AuCu2 (I4/mmm), (110) surface, 10.8 Å film by N12 → work function 4.6 eV